[r²SCAN, for the best-conducting or the mean polarisation] Ti5Al3C (space group P63/mcm) (remark: above a zero of ε1 at 0.83 eV that is too damped to count): energy of the lowest plasmon for the best-conducting or the mean polarisation = 16.44 eV
[r²SCAN+rVV10, for the best-conducting or the mean polarisation] Ti3PtN (space group R-3c, #167) (remark: above a zero of ε1 at 0.41 eV that is too damped to count): energy of the lowest plasmon for the best-conducting or the mean polarisation = 13.78 eV
[r²SCAN+rVV10, for the best-conducting or the mean polarisation] InSb2Te4 (space group R-3m, #166) (remark: above a zero of ε1 at 0.41 eV that is too damped to count): energy of the lowest plasmon for the best-conducting or the mean polarisation = 15.70 eV
[r²SCAN, for the best-conducting or the mean polarisation] Sc4RhIn (space group F-43m, #216) (remark: above a zero of ε1 at 1.70 eV that is too damped to count): energy of the lowest plasmon for the best-conducting or the mean polarisation = 12.72 eV
[r²SCAN, for the best-conducting or the mean polarisation] Ta11W5 (space group Pm) (remark: above a zero of ε1 at 1.86 eV that is too damped to count): energy of the lowest plasmon for the best-conducting or the mean polarisation = 23.39 eV
[r²SCAN, for the best-conducting or the mean polarisation] Sc3AsTe2 (space group C2/m, #12) (remark: above a zero of ε1 at 1.39 eV that is too damped to count): energy of the lowest plasmon for the best-conducting or the mean polarisation = 17.19 eV
[r²SCAN, for the best-conducting or the mean polarisation] anti-ThCr2Si2-type Er2BiO2: energy of the lowest plasmon for the best-conducting or the mean polarisation = 2.37 eV
[r²SCAN, for the best-conducting or the mean polarisation] U2PtC2 (space group I4/mmm, #139) (remark: above a zero of ε1 at 1.41 eV that is too damped to count): energy of the lowest plasmon for the best-conducting or the mean polarisation = 16.76 eV
[r²SCAN, for the best-conducting or the mean polarisation] TiW3 (space group Immm, #71) (remark: above a zero of ε1 at 2.59 eV that is too damped to count): energy of the lowest plasmon for the best-conducting or the mean polarisation = 15.50 eV
[r²SCAN, for the best-conducting or the mean polarisation] Hf9W4Se (space group P63/mmc, #194) (remark: above a zero of ε1 at 0.47 eV that is too damped to count): energy of the lowest plasmon for the best-conducting or the mean polarisation = 20.23 eV
[r²SCAN, for the best-conducting or the mean polarisation] La2Pd4GaGe3 (space group P-4m2, #115) (remark: above a zero of ε1 at 3.01 eV that is too damped to count): energy of the lowest plasmon for the best-conducting or the mean polarisation = 13.01 eV
[r²SCAN, for the best-conducting or the mean polarisation] ScAuAl2 (space group Cmcm, #63) (remark: above a zero of ε1 at 0.68 eV that is too damped to count): energy of the lowest plasmon for the best-conducting or the mean polarisation = 14.43 eV
[r²SCAN, for the best-conducting or the mean polarisation] rock-salt ThN (space group Fm-3m), wavelength: 633, thickness: 10: energy of the lowest plasmon for the best-conducting or the mean polarisation = 2.72 eV, photon energy at which transitions between bands give an ε2 of 1 for the best-conducting or the mean polarisation = 1.28 eV
[r²SCAN, for the best-conducting or the mean polarisation] La2Te (space group I4/mmm) (remark: above a zero of ε1 at 2.90 eV that is too damped to count): energy of the lowest plasmon for the best-conducting or the mean polarisation = 11.66 eV
[r²SCAN, for the best-conducting or the mean polarisation] Mg4Zr3 (space group R-3m, #166): energy of the lowest plasmon for the best-conducting or the mean polarisation = 13.74 eV
[r²SCAN+rVV10, for the best-conducting or the mean polarisation] Zr2Nb2C3 (space group C2/m, #12) (remark: above a zero of ε1 at 1.04 eV that is too damped to count): energy of the lowest plasmon for the best-conducting or the mean polarisation = 20.97 eV
[r²SCAN, for the best-conducting or the mean polarisation] MnAl12 (space group Im-3, #204) (remark: above a zero of ε1 at 0.55 eV that is too damped to count): energy of the lowest plasmon for the best-conducting or the mean polarisation = 16.60 eV
[r²SCAN+rVV10, for the best-conducting or the mean polarisation] Ca3Ni2Sn7 (space group Cmmm, #65), wavelength: 2000, thickness: 10 (remark: above a zero of ε1 at 2.21 eV that is too damped to count): energy of the lowest plasmon for the best-conducting or the mean polarisation = 13.43 eV
[r²SCAN, for the best-conducting or the mean polarisation] Hf5Si4 (space group P41212, #92) (remark: above a zero of ε1 at 1.07 eV that is too damped to count): energy of the lowest plasmon for the best-conducting or the mean polarisation = 19.21 eV
[r²SCAN, for the best-conducting or the mean polarisation] La4Ir (space group I41/amd, #141) (remark: above a zero of ε1 at 3.02 eV that is too damped to count): energy of the lowest plasmon for the best-conducting or the mean polarisation = 10.44 eV
[r²SCAN, for the best-conducting or the mean polarisation] ScMgMo (space group P4/nmm, #129): energy of the lowest plasmon for the best-conducting or the mean polarisation = 11.13 eV
[r²SCAN+rVV10, for the best-conducting or the mean polarisation] ScTi2N (space group Cmmm) (remark: above a zero of ε1 at 0.87 eV that is too damped to count): energy of the lowest plasmon for the best-conducting or the mean polarisation = 13.47 eV
[r²SCAN, for the best-conducting or the mean polarisation] Ni4Al3Ge (space group R3, #146) (remark: above a zero of ε1 at 0.66 eV that is too damped to count): energy of the lowest plasmon for the best-conducting or the mean polarisation = 19.41 eV
[r²SCAN, for the best-conducting or the mean polarisation] Cu4Al (space group P213, #198): energy of the lowest plasmon for the best-conducting or the mean polarisation = 15.38 eV
[r²SCAN, for the best-conducting or the mean polarisation] Sc2Zr3N4 (space group C2/m, #12) (remark: above a zero of ε1 at 1.40 eV that is too damped to count): energy of the lowest plasmon for the best-conducting or the mean polarisation = 13.80 eV
[r²SCAN, for the best-conducting or the mean polarisation] MgNi12Al3 (space group P4/mmm) (remark: above a zero of ε1 at 0.60 eV that is too damped to count): energy of the lowest plasmon for the best-conducting or the mean polarisation = 13.73 eV
[r²SCAN+rVV10, for the best-conducting or the mean polarisation] antiperovskite Nd3InC (remark: above a zero of ε1 at 0.30 eV that is too damped to count): energy of the lowest plasmon for the best-conducting or the mean polarisation = 7.36 eV
[r²SCAN, for the best-conducting or the mean polarisation] InZr2Te4 (space group P2/m, #10): energy of the lowest plasmon for the best-conducting or the mean polarisation = 0.71 eV
[r²SCAN, for the best-conducting or the mean polarisation] K4Nb15O24 (space group C2/m) (remark: above a zero of ε1 at 1.25 eV that is too damped to count): energy of the lowest plasmon for the best-conducting or the mean polarisation = 12.63 eV
[r²SCAN, for the best-conducting or the mean polarisation] AgCr2Te4 (space group Fd-3m) (remark: above a zero of ε1 at 0.68 eV that is too damped to count): energy of the lowest plasmon for the best-conducting or the mean polarisation = 16.42 eV
[r²SCAN, for the best-conducting or the mean polarisation] HfCoGa2 (space group I4mm) (remark: above a zero of ε1 at 3.51 eV that is too damped to count): energy of the lowest plasmon for the best-conducting or the mean polarisation = 17.35 eV
[r²SCAN+rVV10, for the best-conducting or the mean polarisation] Y2SnSb (space group Cmcm, #63) (remark: above a zero of ε1 at 0.76 eV that is too damped to count): energy of the lowest plasmon for the best-conducting or the mean polarisation = 14.47 eV